Simulation summary

one additional Ar atom incorporated in an amorphous Ta<sub>36</sub>Si<sub>14</sub>N<sub>50</sub> matrix (mean over cells) was studied in r2SCAN (remark: not checked against measurements; one hop may have a higher saddle; the glass itself settled at a site, which makes this unsure; the chain of hops may not join up in DFT; leaves out a cell with no converged saddle; a learned potential made the glass), where its zero-point shift in the diffusion activation energy equals -0.01 eV.